Computed values

With GFN1-xTB (tight binding), we obtain for Sn3Ge5 (Cm) (+6.75% shear strain between [010] and [100]) a strain-induced change in total energy of 0.200 meV per atom and a τ of 1.677 GPa.
Calculations on Al3B5As8 (Cm) (-1% biaxial strain in the (010) plane) with vdW-DF yield a density of states within about 0.4 eV of the Fermi energy of 0.059 states/eV per atom.
With r²SCAN, we obtain for PtNiSi2 (Pmc2_1) (+3.6% uniaxial strain along [010]) a distance from Si to its farthest first-shell neighbor of 2.735 angstrom and a strain averaged over the two transverse directions of -1.092 %.
With rSCAN, we obtain for TiV3O8 (Cm) a net magnetic moment μ of 0.25 Bohr magnetons per atom.
Calculations on MoGeSi (I4mm) (+1.5% biaxial strain in the (001) plane) with PBEsol yield a strain-induced change in total energy of 8.362 meV per atom and a half-trace of the in-plane stress tensor (compression negative) of 6.317 GPa.
Calculations on GaAl2As3 (I-4m2) with PBEsol+D3(BJ) (remark: doubtful) yield an electron band mass of 0.31 m_e.
With PET-OMAD-S (machine-learned potential), we obtain for GeSi3C3Sn (C2) a Debye temperature from elastic constants of 623.5 K.
Calculations on LaTaO4 (P-4m2) with PBEsol yield a frequency of the lowest Γ-point optical mode (negative values denote imaginary frequencies) of -205.4 cm^-1.
With PET-OMAD-S (machine-learned potential), we obtain for fluorite-type LaH2 (+1.5% uniaxial strain along [001], other dimensions held) (remark: without LO-TO splitting) a highest Γ-point phonon frequency of 768 cm^-1.
With PBE, we obtain for TiMoN2 (P-6m2) (-0.8% biaxial strain in the (0001) plane) a density of states within about 0.2 eV of the Fermi energy of 0.324 states/eV per atom, an average Fermi velocity of 2.077 10⁵ m/s, a strain-induced change in total energy of 2.851 meV per atom and a half-trace of the in-plane stress tensor (compression negative) of -5.805 GPa.
With PET-OMat-S (machine-learned potential), we obtain for VNbO4 (Cmmm) (+2% uniaxial strain along [010]) a cell volume per atom of 11.8 Å^3/atom.
Calculations on FeMn2Ni (P4/mmm) with PET-OMat-S (machine-learned potential) (remark: not the ground state) yield a compression modulus of 80 GPa.